Computed values

- AlGaInP3 [Cm], uniaxial strain ∥ [010]: -4.5%: RPBE reciprocal of the direction-averaged inverse hole effective mass 0.265 mₑ
- PbFCl-type BiOBr, uniaxial strain ∥ [100]: +0.75%: MACE-MPA-0+D3(BJ) (machine-learned potential) lowest Γ-point phonon frequency excluding acoustic modes (imaginary reported as negative) 55.60 1/cm
- Sn2GeSi7 [Cm], biaxially strained by +2% in the (010) plane: GGA-PBE calculated direct band gap 0.424 eV
- NiSrK2N6O12 [Fm-3]: BLYP largest local magnetic moment (spin contribution) 1.371 μB